Formula & Symmetry & Theory & L* value & CIELAB red-green coordinate a* & Yellowness (b*) & CIE 1976 a,b chroma \\
\hline
LaMg$_{2}$Zn$_{3}$ & P6/mmm & r²SCAN & 87 & -4 & 9 & 10 \\